Calculated properties

| Crystal | Space group | Case | Functional | Work function φ [eV] |
|---|---|---|---|---|
| Ca2Au3GaAl4 | P-4m2 | (100) face, CaAuGaAl2-terminated, with CaAu2Al2 beneath | r²SCAN | 4.0 |
| Tb6FeBi2 | P-62m | (0001) face, Tb3Fe-terminated, with Tb3Bi2 beneath | r²SCAN+rVV10 | 2.9 |
| Zr5C3N2 | R-3m | (10-11) face, C-terminated, with Zr, N, Zr and Zr beneath | r²SCAN | 4.3 |
| FeNi2 | C2/m | (001) surface, ending in Ni over Fe | r²SCAN | 4.3 |
| Sc2FeZnC | P4/mmm | (100) face, ScFeC-terminated, with ScZn beneath | r²SCAN | 3.5 |
| Ba2SmCu3O7 | Pmmm | (100) surface, ending in Ba2SmO2 over Cu3O5 | r²SCAN | 1.4 |
| Sr3MgRh3 | Cmcm | (001) surface, ending in SrRh over Sr | r²SCAN | 2.7 |
| Cu2C3S3 | P-1 | (100) face, Cu-terminated, with S beneath | r²SCAN | 5.1 |
| La2ZnGa10 | I4/mmm | (001) face, terminated by a half layer of Zn, with 2 Ga beneath | r²SCAN | 4.6 |
| Y2Pt3CuSi4 | P-4m2 | (112) face, PtSi-terminated, with Y2PtCuSi2 beneath | r²SCAN | 4.2 |
| CeAuGe | P63mc | (10-10) face, terminated by a half layer of Ce, with AuGe beneath | r²SCAN | 1.9 |
| T2-phase Ta5GeB2 | - | (110) face, terminated by a half layer of Ta, with B beneath | r²SCAN | 4.1 |
| (O2)PdF5 | P1 | (013) face, terminated by F (out of (O2)PdF5), with O2PdF4 (out of (O2)PdF5) and (O2)PdF5 beneath | r²SCAN+rVV10 | 8.8 |
| MnP4 | Cc | (001) surface, ending in P over P and Mn | r²SCAN | 5.3 |
| SrPd2Cu3 | P6/mmm | (10-10) face, terminated by a half layer of SrCu, with Pd beneath | r²SCAN | 2.6 |
| Ba3MgIr2O9 | P63/mmc | (11-20) surface, ending in 3 O over Ba3MgIr2O3 | r²SCAN | 4.6 |
| Zr4BN2 | Cmcm | (100) face, Zr4BN2-terminated, with Zr4BN2 beneath | r²SCAN | 3.4 |
| CaPdIn2 | Cmcm | (010) face, Ca-terminated, with 2 In beneath | r²SCAN | 3.0 |
| magnetoplumbite-type strontium hexaluminate | - | (10-13) face, terminated by a half layer of O, with SrAl, O, Al, 2 O, 2 Al (out of 3 Al) and Al2O2 beneath | r²SCAN | 4.7 |
| Ca2Pd2Ga | C2/c | (001) face, Ga-terminated, with Ca beneath | r²SCAN | 3.4 |
| Y3Ag2Zn9 | Immm | (001) face, Y-terminated, with 2 Zn beneath | r²SCAN | 3.3 |
| Sc6Ru7Al16 | Fm-3m | (111) face, terminated by 3 Al, with Ru4Al2 beneath | r²SCAN | 4.4 |
| Fe6Ge2Si | P-62m | (11-20) surface, ending in Fe over 2 Fe | r²SCAN | 4.3 |
| Li3Au | Fm-3m | (100) face, terminated by 2 Li, with LiAu beneath | r²SCAN | 3.0 |